{"formula": "cubic ordered Mg0.75Zn0.25Se", "sg": "#215", "xc": "DFT-r2SCAN", "energy at which optical absorption first reaches 10 per micrometre [eV]": 3.814, "reflectivity R(λ = 589 nm) [%]": 16.11, "real refractive index (589 nm)": 2.341, "extinction coefficient κ (λ = 589 nm)": 0.000, "real refractive index (193 nm)": 2.168, "extinction coefficient κ (λ = 193 nm)": 2.050}
{"formula": "YSeS", "sg": "Pmmn", "case": "2 + 2 superlattice", "xc": "r2SCAN-L", "energy at which optical absorption first reaches 10 per micrometre [eV]": 2.948, "reflectivity R(λ = 589 nm) [%]": 26.02, "real refractive index (589 nm)": 3.074, "extinction coefficient κ (λ = 589 nm)": 0.150, "real refractive index (193 nm)": 1.852, "extinction coefficient κ (λ = 193 nm)": 1.996}
{"formula": "orthorhombic ordered Ag2SiTe0.5S0.5Se2", "sg": "#26", "case": "(2+2) SL", "xc": "DFT-PBEsol", "energy at which optical absorption first reaches 10 per micrometre [eV]": 1.818, "reflectivity R(λ = 589 nm) [%]": 33.99, "real refractive index (589 nm)": 3.528, "extinction coefficient κ (λ = 589 nm)": 0.936, "real refractive index (193 nm)": 1.937, "extinction coefficient κ (λ = 193 nm)": 1.732}
{"formula": "orthorhombic GaAlSSe2", "sg": "#25", "case": "(2+2) SL", "xc": "DFT-HSE06", "energy at which optical absorption first reaches 10 per micrometre [eV]": 4.505, "reflectivity R(λ = 589 nm) [%]": 15.18, "real refractive index (589 nm)": 2.277, "extinction coefficient κ (λ = 589 nm)": 0.000, "real refractive index (193 nm)": 2.736, "extinction coefficient κ (λ = 193 nm)": 1.513}
{"formula": "tetragonal VGa2PO8", "sg": "#81", "case": "(2+2) SL", "xc": "DFT-HSE06", "energy at which optical absorption first reaches 10 per micrometre [eV]": 5.508, "reflectivity R(λ = 589 nm) [%]": 5.226, "real refractive index (589 nm)": 1.593, "extinction coefficient κ (λ = 589 nm)": 0.000, "real refractive index (193 nm)": 1.575, "extinction coefficient κ (λ = 193 nm)": 0.166}
{"formula": "GeSeS", "sg": "Pmmn", "case": "4 + 4 superlattice", "xc": "r2SCAN+D3(BJ)", "energy at which optical absorption first reaches 10 per micrometre [eV]": 3.142, "reflectivity R(λ = 589 nm) [%]": 23.64, "real refractive index (589 nm)": 2.880, "extinction coefficient κ (λ = 589 nm)": 0.178, "real refractive index (193 nm)": 2.210, "extinction coefficient κ (λ = 193 nm)": 1.879}
{"formula": "SrCaTi2O6", "sg": "P4/mmm", "case": "2 + 2 superlattice", "xc": "SOGGA", "energy at which optical absorption first reaches 10 per micrometre [eV]": 2.668, "reflectivity R(λ = 589 nm) [%]": 23.34, "real refractive index (589 nm)": 2.869, "extinction coefficient κ (λ = 589 nm)": 0.004, "real refractive index (193 nm)": 2.071, "extinction coefficient κ (λ = 193 nm)": 1.046}
{"formula": "T-yttrium tantalate", "sg": "#88", "xc": "DFT-r2SCAN", "energy at which optical absorption first reaches 10 per micrometre [eV]": 5.354, "reflectivity R(λ = 589 nm) [%]": 13.37, "real refractive index (589 nm)": 2.153, "extinction coefficient κ (λ = 589 nm)": 0.000, "real refractive index (193 nm)": 2.447, "extinction coefficient κ (λ = 193 nm)": 0.977}
{"formula": "trigonal ordered Na0.5Li0.5ScS2", "sg": "#156", "case": "(1+1) SL", "xc": "DFT-HSE06", "energy at which optical absorption first reaches 10 per micrometre [eV]": 3.626, "reflectivity R(λ = 589 nm) [%]": 18.73, "real refractive index (589 nm)": 2.526, "extinction coefficient κ (λ = 589 nm)": 0.000, "real refractive index (193 nm)": 2.212, "extinction coefficient κ (λ = 193 nm)": 1.758}
{"formula": "tetragonal CuBSeS", "sg": "#81", "case": "(2+2) SL", "xc": "DFT-r2SCAN", "energy at which optical absorption first reaches 10 per micrometre [eV]": 2.961, "reflectivity R(λ = 589 nm) [%]": 27.72, "real refractive index (589 nm)": 3.224, "extinction coefficient κ (λ = 589 nm)": 0.001, "real refractive index (193 nm)": 2.781, "extinction coefficient κ (λ = 193 nm)": 1.442}
{"formula": "orthorhombic ordered Sc0.5Al0.5N", "sg": "#26", "xc": "r2SCANh", "energy at which optical absorption first reaches 10 per micrometre [eV]": 4.202, "reflectivity R(λ = 589 nm) [%]": 18.03, "real refractive index (589 nm)": 2.476, "extinction coefficient κ (λ = 589 nm)": 0.000, "real refractive index (193 nm)": 3.019, "extinction coefficient κ (λ = 193 nm)": 1.152}
{"formula": "monoclinic ordered GeSe0.5Te0.5", "sg": "#6", "xc": "rev-vdW-DF2", "energy at which optical absorption first reaches 10 per micrometre [eV]": 0.882, "reflectivity R(λ = 589 nm) [%]": 52.76, "real refractive index (589 nm)": 5.141, "extinction coefficient κ (λ = 589 nm)": 2.413, "real refractive index (193 nm)": 0.965, "extinction coefficient κ (λ = 193 nm)": 1.916}
{"formula": "trigonal PbSrH2O2ClBr", "sg": "#156", "case": "(1+1) SL", "xc": "SCAN", "energy at which optical absorption first reaches 10 per micrometre [eV]": 4.407, "reflectivity R(λ = 589 nm) [%]": 10.83, "real refractive index (589 nm)": 1.981, "extinction coefficient κ (λ = 589 nm)": 0.000, "real refractive index (193 nm)": 2.012, "extinction coefficient κ (λ = 193 nm)": 0.983}
{"formula": "tetragonal NaKPo", "sg": "#129", "xc": "sX-LDA", "energy at which optical absorption first reaches 10 per micrometre [eV]": 2.728, "reflectivity R(λ = 589 nm) [%]": 19.45, "real refractive index (589 nm)": 2.554, "extinction coefficient κ (λ = 589 nm)": 0.228, "real refractive index (193 nm)": 0.974, "extinction coefficient κ (λ = 193 nm)": 1.516}
{"formula": "CaIrO3-type magnesium metagermanate", "xc": "DFT-PBEsol", "energy at which optical absorption first reaches 10 per micrometre [eV]": 4.423, "reflectivity R(λ = 589 nm) [%]": 12.24, "real refractive index (589 nm)": 2.076, "extinction coefficient κ (λ = 589 nm)": 0.000, "real refractive index (193 nm)": 2.350, "extinction coefficient κ (λ = 193 nm)": 0.365, "measured": "MgGeO3 (phase not stated): refractive index = 1.759 (at 589 nm, greatest principal value)"}
{"formula": "trigonal Sr2H2O2ClBr", "sg": "#156", "xc": "DFT-HSE06", "energy at which optical absorption first reaches 10 per micrometre [eV]": 6.919, "reflectivity R(λ = 589 nm) [%]": 6.549, "real refractive index (589 nm)": 1.688, "extinction coefficient κ (λ = 589 nm)": 0.000, "real refractive index (193 nm)": 2.037, "extinction coefficient κ (λ = 193 nm)": 0.050}